formula & space group & case & method & remark & result \\
\hline
trinickel boride & Pnma & structure optimized with r2SCAN, axes chosen so that b > a > c & HSE06 + Boltzmann transport with a constant relaxation time & the same calculation in r2SCAN missed its lab check on Hall coefficients for a constant mean free path; a component's sign depends on the scattering that is assumed & low-field Hall coefficient R$_0$ for H ∥ a at T = 295 K 0.047 ×10⁻¹⁰ m³/C; normal Hall coefficient at 295 K (low field along b, negative for n-type conduction) -0.466 ×10⁻¹⁰ m³/C; weak-field ordinary Hall constant at 295 K for a c-axis field (positive if hole-like) -2.07 ×10⁻¹⁰ m³/C; ordinary R$_H$ at 295 K (low-field limit, directional average, negative if electron-like) -0.830 ×10⁻¹⁰ m³/C \\
SrAuIn & Pnma & r2SCAN-optimized geometry with lattice parameters b < a < c & PBEsol + Boltzmann transport with a constant mean free path & the same calculation in r2SCAN missed its lab check; the mean Hall coefficient's sign depends on the scattering that is assumed & low-field Hall coefficient R$_0$ for H ∥ a at T = 295 K -0.816 ×10⁻¹⁰ m³/C; normal Hall coefficient at 295 K (low field along b, negative for n-type conduction) -2.51 ×10⁻¹⁰ m³/C; weak-field ordinary Hall constant at 295 K for a c-axis field (positive if hole-like) 1.09 ×10⁻¹⁰ m³/C; ordinary R$_H$ at 295 K (low-field limit, directional average, negative if electron-like) -0.744 ×10⁻¹⁰ m³/C \\
nickel triphosphide & Im$\bar{3}$ & r2SCAN-relaxed structure & HSE06 + Boltzmann transport with a constant mean free path & the same calculation in r2SCAN missed its lab check & ordinary low-field Hall coefficient R$_H$ at 295 K (negative for electrons) 4.19 ×10⁻¹⁰ m³/C \\
HfSb2 & P4/nmm & r2SCAN structure & HSE06 + Boltzmann transport with a constant relaxation time & the same calculation in r2SCAN missed its lab check on Hall coefficients for a constant mean free path; may not be converged; so anisotropic that a polycrystal's value can lie far from the mean & low-field Hall coefficient R$_0$ for H ∥ a at T = 295 K -3.28 ×10⁻¹⁰ m³/C; weak-field ordinary Hall constant at 295 K for a c-axis field (positive if hole-like) 0.748 ×10⁻¹⁰ m³/C; ordinary R$_H$ at 295 K (low-field limit, directional average, negative if electron-like) -1.94 ×10⁻¹⁰ m³/C \\
B2 LuMg & Pm$\bar{3}$m & r2SCAN-relaxed structure & LAK + Boltzmann transport with a constant mean free path & the same calculation in r2SCAN missed its lab check; the mean Hall coefficient's sign depends on the scattering that is assumed & ordinary low-field Hall coefficient R$_H$ at 295 K (negative for electrons) 0.008 ×10⁻¹⁰ m³/C \\
Heusler Ni$_2$ZrIn & - & r2SCAN-relaxed structure & HSE06 + Boltzmann transport with a constant relaxation time & the same calculation in r2SCAN missed its lab check on Hall coefficients for a constant mean free path; the mean Hall coefficient's sign depends on the scattering that is assumed & ordinary low-field Hall coefficient R$_H$ at 295 K (negative for electrons) 0.640 ×10⁻¹⁰ m³/C \\
Li$_3$Pb & Fm$\bar{3}$m & - & PBEsol + Boltzmann transport with electron-phonon scattering & the same calculation in r2SCAN missed its lab check on Hall coefficients for a constant mean free path & ordinary low-field Hall coefficient R$_H$ at 295 K (negative for electrons) 3.30 ×10⁻¹⁰ m³/C; Hall mobility limited by electron-phonon scattering at T = 295 K 22 cm2/V·s \\
ZrCuSi$_2$ & P4/nmm & r2SCAN-relaxed structure & r²SCAN + SOC + Boltzmann transport with a constant mean free path & the same calculation in r2SCAN missed its lab check & low-field Hall coefficient R$_0$ for H ∥ a at T = 295 K 6.61 ×10⁻¹⁰ m³/C; weak-field ordinary Hall constant at 295 K for a c-axis field (positive if hole-like) 1.66 ×10⁻¹⁰ m³/C; ordinary R$_H$ at 295 K (low-field limit, directional average, negative if electron-like) 4.96 ×10⁻¹⁰ m³/C \\
LaRu$_4$B$_4$ & P4$_2$/n & r2SCAN-relaxed structure & LAK + Boltzmann transport with a constant relaxation time & the same calculation in r2SCAN missed its lab check on Hall coefficients for a constant mean free path & low-field Hall coefficient R$_0$ for H ∥ a at T = 295 K 9.72 ×10⁻¹⁰ m³/C; weak-field ordinary Hall constant at 295 K for a c-axis field (positive if hole-like) 2.52 ×10⁻¹⁰ m³/C; ordinary R$_H$ at 295 K (low-field limit, directional average, negative if electron-like) 7.32 ×10⁻¹⁰ m³/C \\
Lu$_2$Ni$_2$In & P4/mbm & r2SCAN-relaxed structure & r²SCAN + Boltzmann transport with a constant relaxation time & this method missed its lab check on Hall coefficients for a constant mean free path & low-field Hall coefficient R$_0$ for H ∥ a at T = 295 K -1.39 ×10⁻¹⁰ m³/C; weak-field ordinary Hall constant at 295 K for a c-axis field (positive if hole-like) -2.37 ×10⁻¹⁰ m³/C; ordinary R$_H$ at 295 K (low-field limit, directional average, negative if electron-like) -1.72 ×10⁻¹⁰ m³/C \\
Y$_3$PbC & Pm$\bar{3}$m & r2SCAN-relaxed structure & r²SCAN + SOC + Boltzmann transport with a constant relaxation time & the same calculation in r2SCAN missed its lab check on Hall coefficients for a constant mean free path & ordinary low-field Hall coefficient R$_H$ at 295 K (negative for electrons) -7.14 ×10⁻¹⁰ m³/C \\
Lu$_3$Ni$_6$Si$_2$ & Im$\bar{3}$m & r2SCAN-relaxed structure & r²SCAN + SOC + Boltzmann transport with a constant mean free path & the same calculation in r2SCAN missed its lab check & ordinary low-field Hall coefficient R$_H$ at 295 K (negative for electrons) -13.9 ×10⁻¹⁰ m³/C \\